Calculated properties

Task: estimate the RPBE//rev-vdW-DF2 result for SiH3 adsorbed on Si-terminated PtSi(011) (axes b < a < c) precovered with 3.8 CH2CHCH2 per nm² (periodic surface cell of 1.58 square nanometres) (remark: the same calculation in rev-vdW-DF2 missed its lab check on clean surfaces).
Answer: formation energy ΔE$_{f}$ with respect to gaseous SiH$_{4}$ and H$_{2}$ -0.14 eV and adsorption energy difference from the bare surface (positive if weaker) 0.46 eV

Task: estimate the HISS result for a Si dangling bond backed by two O and one Si near the SiO$_{2}$/Si(110) interface (1.4 Å into the amorphous SiO2 from interface 1, total charge 0, reaction: Si-H + HCl → Si-Cl + H2) (remark: one path at one site in one model; not checked against measurements).
Answer: ΔE$_{IS}$ relative to a lone neutral passivated DB and HCl gas 0.43 eV, transition-state energy relative to the isolated neutral passivated site and gas-phase HCl 1.91 eV and ΔE$_{rxn}$ (separated reactants → separated products) -0.28 eV

Task: estimate the LAK on r2SCAN geometries result for an O atom (bonded to 1 In and 3 Ga; 3.22 Å from the defect) at interstitial H (charge -1; as H on metal; nearest metals Ga at 1.6 Å, Ga at 2.0 Å, Ga at 2.9 Å, Ga at 3.0 Å and In at 3.1 Å) in indium gallium oxide (amorphous, 1 In per 2 Ga) (remark: such values missed their lab check; a learned potential made the glass; usually not the lowest form at this charge; the sign means little, as η is near 1).
Answer: nuclear quadrupole coupling constant C_Q of ¹⁷O 3.02 MHz

Task: estimate the DFT (PBEsol) result for the band of the symmetric Si-C stretch of CH3 bonded to Si (mixed with the symmetric Si-O stretch of O bonded to two Si; motion of the slab's own bonds; one mode per cell) at the reacting site after the step O-H* + SiMe3Cl → O-SiMe2Cl* + CH4 on hydroxylated (101) face of α-cristobalite SiO$_{2}$ with 4.9 OH nm⁻² present as single silanols (slab model with a cell area of 1.6 nm²) (remark: not checked against measurements; the product may have lower forms; less sure, as it couples to atoms that were held).
Answer: IR intensity per cell from the dynamic dipole normal to the surface 6.8 km/mol